Calculated properties

Task: estimate the DFT-PBEsol result for substitutional W on the Ti site (W_Ti) in hexagonal TiAl (P-6m2) (1 in every 18 substituted).
Answer: length of lattice vector a 2.845 angstrom, lattice constant c 4.605 angstrom, avg. dopant–NN distance (12 neighbors) 2.804 angstrom and ΔV/V (per-atom volumes) -0.394 %

Q: What does DFT-r2SCAN give for a neutral Zr monovacancy (V_Zr) in hexagonal Zr2TaC (P6_3/mmc) (32-atom supercell, elemental reference states)?
A: The formation energy E_f is 4.58 eV.

Q: What does DFT-r2SCAN give for substitutional Sb on the Si site (Sb_Si) (site 1 of 3) in rhombohedral Ge5Si3 (R3m) (1 in every 12 substituted) (remark: doubtful: it includes the strain energy of another functional's geometry)?
A: The substitution energy is 1.03 eV.

Task: estimate the DFT-PBE result for the (11-20) surface of TiSiC2 (P63mc) (6.3 Å film).
Answer: E_vac − E_VBM 4.00 eV

Q: What does DFT-PBEsol give for orthorhombic FePt2Ni (Pmmm) (remark: without LO-TO splitting)?
A: The maximum zone-center phonon frequency (no LO-TO splitting) is 239 1/cm.

Task: estimate the rVV10 result for orthorhombic Ge3ZnO4 (Pmm2).
Answer: calculated density 4.607 g cm⁻³, nearest-neighbor distance averaged over all atoms 2.002 angstrom, length of lattice vector a 4.099 angstrom, lattice parameter b 6.694 angstrom, lattice constant c 4.561 angstrom and mean interatomic distance between germanium and its 4 nearest neighbouring atoms 2.120 angstrom

Q: What does HSE03 give for the trigonal Pb3STe2 (10-10) surface (P-3m1) (t_film = 15.6 Å)?
A: The theoretical band gap Eg is 0.86 eV.

Q: What does MEAM (force field) give for monoclinic CoCu4 (C2/m)?
A: The G_VRH is 55.11 GPa, the Hill Young's modulus EH is 148.0 GPa, the Poisson's ratio (Hill) is 0.343, the polycrystalline longitudinal elastic wave velocity vl is 5.104 km/s, the transverse sound velocity vt of the polycrystalline aggregate is 2.497 km/s and the Debye temperature from elastic wave velocities is 367.1 K.

Task: estimate the DFT-PBE result for SbGa2P2As (Imm2).
Answer: electronic DOS in a window of about ±0.2 eV centered on the Fermi energy 0.156 states/eV per atom

Q: What does AM05 give for substitutional N on the C site (N_C) in trigonal Nb2C (P-3m1) (25% N doping, -1% biaxial strain in the (0001) plane)?
A: The electronic DOS in a window of about ±0.4 eV centered on the Fermi energy is 0.442 states/eV per atom.

Q: What does DFT-PBE give for Ba2RuSnO6 (Fm-3m)?
A: The heat of formation is -1.91 eV/atom.

Task: estimate the DFT-r2SCAN result for a neutral Mo monovacancy (V_Mo) (site 1 of 2) in orthorhombic TaWMo2P4 (Amm2) (24-atom simulation cell).
Answer: electronic DOS in a window of about ±0.4 eV centered on the Fermi energy 0.327 states/eV per atom

Q: What does DFT (LDA) give for rhombohedral SbAs3 (R3m)?
A: The theoretical band gap Eg is 0.00 eV.

Q: What does DFT-PBEsol give for tetragonal CoAl2 (I4/mmm)?
A: The V/N is 12.6 Å^3/atom.

Task: estimate the DFT-PBEsol result for orthorhombic PtNi3 (Cmmm).
Answer: theoretical band gap Eg 0.00 eV

Q: What does SevenNet-l3i5 (machine-learned potential) give for substitutional Nb on the Ti site (Nb_Ti) in C54-TiSi2 (1 in every 12 substituted)?
A: The substitution energy is 0.09 eV.